DFT results

crystal, space group, case, functional, remark, result, experiment
WPd₄, R3̄m, "(101̄1) surface, 7.1-Å-thick slab", PET-MAD-S 1.6 (machine-learned potential), -, surface formation energy 2.0 J m⁻², -
Mo₃VSeTe₇, P3m1, "bromine-on-tellurium substitution (Br_Te) (site 6 of 7), 1/21 substitution", HSE06, "doubtful: the moment doesn't fit the electron count, so bands are partly filled on this k-mesh", calculated occupied-unoccupied gap 0.000 eV; M_tot per cell 2.5 Bohr magnetons; highest spin moment of any atom 1.272 Bohr magnetons, -
Ta₃Nb₂TiC₆, P1, "neutral interstitial carbon (Cᵢ), vs. pure elements, 24 atoms/cell", GGA-PBEsol, doubtful: it relaxed to a cell whose proportions differ from the given one's by over 8%, formation energy E_f 5.0 eV, -
ilmenite zinc metastannate, -, -, r²SCAN, -, enthalpy of formation -1.7 eV per atom, -
TiS₂I₂, -, freestanding sheet, GGA-PBEsol, -, ionization potential (IP) 5.8 eV, -
TaVSn₂Se₈, P1̄, -, r2SCAN+D3(BJ)-ATM, "doubtful: the average over energy may be far from the value at the Fermi level itself, and can even change the other way", average DOS within approximately ±0.4 eV of the Fermi level 0.364 states/eV per atom, -
YCu₂As₂, P3̄m1, -, r²SCAN, -, average DOS within approximately ±0.4 eV of the Fermi level 0.444 states/eV per atom, -
ordered Cs₀.₅K₁.₅In₃, I4mm, -, GGA-PBEsol, -, cell volume per atom 36 Å3/atom, -
Nb₂Co₃Al, P6₃/mmc, -, MACE-MPA-0 (machine-learned potential), -, lowest optical phonon frequency at Γ (imaginary shown as negative) 72.60 cm^-1, -
SrTcO₃, Imma, "neutral missing oxygen atom (VO) (6-fold site), 30 atoms/cell", HSE12s, -, average DOS within approximately ±0.4 eV of the Fermi level 0.364 states/eV per atom, -
1T-niobium ditelluride, -, "freestanding sheet, 1 monolayer", rVV10, -, work function φ 4.8 eV, -
Pd₉In₂Sb, P4/mmm, "neutral indium-on-palladium antisite (InPd) (site 4 of 4), 24 atoms/cell", MS1, -, average DOS within approximately ±0.4 eV of the Fermi level 0.369 states/eV per atom, -
Zr₂Co₂Sn, P4/mbm, "(101) surface, 11.9-Å-thick slab", SOGGA, -, calculated band gap Eg 0.0 eV, -
YSi2, P6/mmm, -, MS-PBEl, -, average DOS within approximately ±0.2 eV of the Fermi level 0.589 states/eV per atom; average vF 7.003 10⁵ m/s, -
ScRh₃C, Pm3̄m, -, r²SCAN, -, cell length a 4.069 Å, "a = 4.017 Å (filled Cu3Au type, slightly carbon-deficient ScRh3C1-x, in equilibrium with Rh and C)"
Mo₄SSe₆Te, P3m1, "arsenic-on-selenium substitution (AsSe) (site 2 of 6), 1/24 substitution", r²SCAN, -, calculated occupied-unoccupied gap 0.000 eV, -
Sc₂HfIr₉, P4/mmm, "neutral interstitial boron atom (Bᵢ), vs. pure elements, 24 atoms/cell", optB88-vdW, doubtful: it includes the strain energy of another functional's geometry, formation energy E_f -1.1 eV, -
Na₂CrO₄ (disodium chromate), I4̄2m, "(100) surface, 8.3-Å-thick slab", GGA-PBEsol, -, ionization potential (IP) 6.9 eV, -
LaCoIn₅, P4/mmm, "neutral lanthanum-on-indium antisite (LaIn) (12-fold site), vs. pure elements, 28 atoms/cell", LDA, doubtful: it includes the strain energy of another functional's geometry, formation energy E_f 0.9 eV, -
MgZn5S4Se2, Cm, "Cu substituting for Zn (site 4 of 5), 1 in 10", HSE06, doubtful: it includes the strain energy of another functional's geometry, energy of substitution 2.1 eV, -
Pb₂CdS₃, Immm, "(100) surface, 8.0-Å-thick slab", r²SCAN, -, ionization potential (IP) 4.8 eV, -
Sc₃Ru₂Ni, P4/mmm, "(110) surface, 4.5-Å-thick slab", WC, doubtful: it includes the strain energy of another functional's geometry, surface formation energy 2.0 J m⁻², -
CoPSe, P21/c, "(100) surface, 11.1 Å film", BEEF-vdW, -, ionization potential (IP) 5.2 eV, -
Hf₂Ti₂VSe₁₀, C2/m, "freestanding sheet, 2-layer", r2SCAN+D3(BJ), -, calculated band gap Eg 0.0 eV, -
Ta3W2Mo, P3m1, "(11-20) surface, 4.6 Å film", HSE06, doubtful: it includes the strain energy of another functional's geometry, surface formation energy 3.1 J m⁻², -
wolframite-type scandium tantalate, -, -, G0W0+BSE, -, electron–hole binding energy of the lowest direct excitonic state 0.699 eV; EX (lowest bright state) 5.493 eV; lowest photon energy hν with α ≥ 10 μm⁻¹ 5.382 eV; 589 nm reflectivity 14.84 %; real refractive index (589 nm) 2.253, -
CaNi₄Si₂, P4₂/mnm, "(001) surface, 5.4-Å-thick slab", r²SCAN, -, surface formation energy 1.9 J m⁻², -
CuPt-ordered Ga2PAs, R3m, -, GGA-PBEsol, -, cell volume per atom 21 Å3/atom, -
GdZnPO, R3̄m, "(112̄0) surface, 3.9-Å-thick slab", GGA-PBEsol, -, conduction band minimum below the vacuum level 3.1 eV, -
Ba₃PAs, Cmmm, "germanium-on-arsenic substitution (GeAs) (4-fold site), 1/6 substitution", SOGGA, "doubtful: the moment doesn't fit the electron count, so bands are partly filled on this k-mesh", M_tot per cell 0.779 Bohr magnetons; highest spin moment of any atom 0.220 Bohr magnetons, -
TiRh₂, Pnma, "(001) surface, 15.6-Å-thick slab", r²SCAN, -, work function φ 4.4 eV, -
Sr2O5I, C2, "(100) surface, 13.6 Å film", GGA-PBEsol, -, surface formation energy 0.9 J m⁻², -